First-principles data

| formula | method | remark | segregation energy relative to the most stable site in bulk Ru (negative = favourable) [eV] |
|---|---|---|---|
| Ti diffusion along the (20-21)[1-210] symmetric tilt grain boundary in hcp Ru | DFT-PBEsol | the same calculation in r2SCAN missed its lab check | -0.50 |